Crystal; Case; Theory; Result
ferroelectric LiTaO₃; Nb_Li; DD-RSH-CAM; "Nb–O nearest-neighbour bond length for charge +4 1.90 Å; distance of the Nb atom from the lattice site, charge +4 0.09 Å; Nb–O nearest-neighbour bond length for charge +3 1.92 Å; distance of the Nb atom from the lattice site, charge +3 0.13 Å; Nb–O nearest-neighbour bond length for charge +2 2.05 Å; distance of the Nb atom from the lattice site, charge +2 0.18 Å"
Y₃Al₅O₁₂ garnet; Nb_Al, substitutional site 16a, coordination number 6 with O ligands, mean bond length at the site 1.92 Å; DD-RSH-CAM; "Nb–O nearest-neighbour bond length for charge +2 1.96 Å; distance of the Nb atom from the lattice site, charge +2 0.00 Å; Nb–O nearest-neighbour bond length for charge +1 1.98 Å; distance of the Nb atom from the lattice site, charge +1 0.00 Å; Nb–O nearest-neighbour bond length for charge 0 2.09 Å; distance of the Nb atom from the lattice site, charge 0 0.00 Å"
rhombohedral BaTiO₃; Nb_Ba; DFT-r2SCAN; "Nb–O nearest-neighbour bond length for charge +3 1.93 Å; distance of the Nb atom from the lattice site, charge +3 1.01 Å; Nb–O nearest-neighbour bond length for charge +2 2.00 Å; distance of the Nb atom from the lattice site, charge +2 0.95 Å"